Calculated properties

PBEsol ΔSCF on HSE06 geometries gives a Si atom (bonded to 1 H at 1.48 Å, 1 O at 1.66 Å, 1 Si at 2.32 Å and 1 Ge at 2.34 Å; 0.7 Å into the Si0.5Ge0.5 from the Si0.5Ge0.5/SiO2 interface at the channel's upper face) in a stack of HfO2/SiO2/Si0.5Ge0.5(001) (channel strained to Si) (remark: atoms' shifts narrowly missed their lab check; one small model of the interface; the alloy is an ordered stand-in; the frozen core made Si's shifts 12% too large in test molecules) a core-level Si 2p binding-energy shift (relative to the mean line inside the Si0.5Ge0.5) of 0.84 eV, an initial-state part of the Si 2p shift (relative to the mean line inside the Si0.5Ge0.5) of 0.19 eV and a final-state (screening) part of the Si 2p shift (relative to the mean line inside the Si0.5Ge0.5) of 0.65 eV.
LAK predicts that YPt2Sn (P63/mmc) (r2SCAN structure) has a ballistic conductance per area (across the (0001) plane) of 0.333 ×10¹⁵ S/m², a ballistic conductance per area (across the (10-10) plane) of 0.569 ×10¹⁵ S/m², a ballistic conductance per area (across the (11-20) plane) of 0.556 ×10¹⁵ S/m² and a ballistic conductance per area (across the (10-11) plane) of 0.542 ×10¹⁵ S/m².
r²SCAN+rVV10//rev-vdW-DF2 predicts that H2 adsorbed on the Si-terminated Mo3Si(110) surface (remark: the same calculation in rev-vdW-DF2 missed its lab check) has an adsorption energy (negative if bound) of -0.45 eV.
scalar-relativistic r²SCAN predicts that an isolated pair of neutral Mg and Fe atoms (lowest electronic state found, spin-unrestricted) has an expectation value of S² (1.6 Å apart) of 6.08, an expectation value of S² (1.8 Å apart) of 6.12, an expectation value of S² (2 Å apart) of 6.16, an expectation value of S² (2.2 Å apart) of 6.20 and an expectation value of S² (2.4 Å apart) of 6.22.
rev-vdW-DF2 gives the band of the skeletal bend at S bonded to C and three Mo (mixed with the Mo-S stretch of S bonded to C and three Mo; skeletal bend at Mo bonded to 10 Mo and S; one mode per cell) at the reacting site after the step EtSH → SEt* + H* (EtSH dissociates at a bond to H) on pristine Mo(110) slab (simulation cell of 1.1 nm²) (remark: not checked against measurements; the product may have lower forms) an infrared intensity (per cell, field normal to the surface) of 0.0 km/mol.
DFT-r2SCAN gives an O atom (bonded to 1 In and 2 Ga at 1.83 to 2.26 Å) in amorphous In-Ga-Zn oxide (In:Ga:Zn = 2:2:1) (defect-free, quenched sample 2) (remark: such values missed their lab check; a learned potential made the glass) a quadrupole coupling C_Q of ¹⁷O of 5.87 MHz and a field-gradient asymmetry η of 0.61.
DFT-r2SCAN predicts that Al_i in Re2Al (I4/mmm, no. 139) (remark: this method missed its lab check on diffusion in compounds; a lower path may exist) has a migration barrier (in the basal plane) of 0.16 eV, an activation energy of diffusion, formation plus migration (in the basal plane, stoichiometric crystal at 300 °C) of 7.70 eV, a migration barrier counted from the lowest metastable state on its path (in the basal plane) of 0.11 eV, a migration barrier (along c) of 1.25 eV, an activation energy of diffusion, formation plus migration (along c, stoichiometric crystal at 300 °C) of 8.79 eV and a migration barrier counted from the lowest metastable state on its path (along c) of 1.20 eV.
HISS predicts that H_i in a-Ga-Zn-O (Ga:Zn = 2:1) (structure 3, 168 atoms per cell, EF = EC, μ = ½E(H2)) (remark: a learned potential made the glass; not checked against measurements; includes a lasting rearrangement of the glass) has a formation energy at the most stable site (charge -1, as a hydroxyl beside two trapped electrons) of -0.41 eV.
HSE06 on r²SCAN geometries predicts that a Ga atom (bonded to 4 O; 2.82 Å from the defect) at interstitial H (charge -1; as H on metal; nearest metals Zn at 1.7 Å, In at 1.8 Å, Ga at 2.8 Å, In at 3.2 Å and Zn at 3.2 Å) in a-InGaZnO (In:Ga:Zn = 1:3:2) (remark: such values missed their lab check; a learned potential made the glass; the structure isn't a minimum in HSE06; usually not the lowest form at this charge; the sign means little, as η is near 1) has a quadrupole coupling C_Q of ⁷¹Ga of -10.6 MHz.
r²SCAN+rVV10 with HSE06 band edges predicts that Be_W in 2H-tungsten(IV) selenide (remark: a further charge may be stable) has a highest stable charge of 0.00 e.
transition-state theory on rev-vdW-DF2//r²SCAN+rVV10 predicts that the reaction [C2H5O]* + Ru(tmm)(CO)3 → [C2H5O]Ru(tmm)(CO)2* + CO (Ru(tmm)(CO)3 = tricarbonyl(trimethylenemethane)ruthenium) at a full inhibitor layer of ethanol (bound by EtOH → C2H5O* + ½ H2; 4.2 per nm²) on clean (111) surface of platinum (cell footprint 1.67 nm², gas pressure set to 10 Pa) (remark: not checked against measurements; an unconfirmed saddle; the reference layer relaxed to a lower form; with estimated vibrations) has a log10 of the net rate per site in s⁻¹, ignoring competing reactions (150 °C) of -17.4, a log10 of the net rate per site in s⁻¹, ignoring competing reactions (250 °C) of -14.5 and a log10 of the net rate per site in s⁻¹, ignoring competing reactions (350 °C) of -12.4.
r²SCAN+rVV10 gives the reaction AsCl3(g) → AsCl2* + Cl* (dissociative adsorption) at the two atoms of one dimer (bare Si and bare Si) on 2×1-reconstructed Si(001), otherwise H-terminated (surface supercell of 2.36 nm²) a zero-point correction to the adsorption energy before reaction of 0.01 eV and a zero-point correction to the reaction energy (from the separated reactants to the product) of 0.04 eV.
optB88-vdW//rev-vdW-DF2 predicts that the AlH2Cl* → AlHCl* + H* step on the Al-terminated γ-TiAl(110) slab (remark: the same calculation in rev-vdW-DF2 missed its lab check) has an energy of the transition state relative to the gas-phase reactant of -1.87 eV.
r²SCAN+rVV10 gives a C atom (bonded to 2 H, N and C; one of 4 alike) of intact adsorbed Hf(NEtMe)4 on bare CoSi2(111), ending in a Si-Co-Si trilayer (coverage 0.91 per nm²) a shortest bond length C-H of 1.08 Å, a longest bond length C-H of 1.10 Å, a bond length C-N of 1.46 Å, a bond length C-C of 1.53 Å and a height above the adsorbate-free surface's top heavy atom of 5.0 Å.
ωB97M-V//ωB97X-D3(BJ) predicts that the gas-phase dissociation BMe2(O2CH)⁺ → BMe2 + O2CH⁺ (rearranged) (remark: not checked against measurements) has a dissociation energy at 0 K of 3.41 eV.
HSE06 + Boltzmann transport with a constant relaxation time predicts that Li2MgIn (Fm-3m, no. 225) (geometry optimized at the r²SCAN level) (remark: the same calculation in r2SCAN missed its lab check on Hall coefficients for a constant mean free path) has an ordinary weak-field Hall coefficient at 295 K (negative if electron-like) of 0.954 ×10⁻¹⁰ m³/C.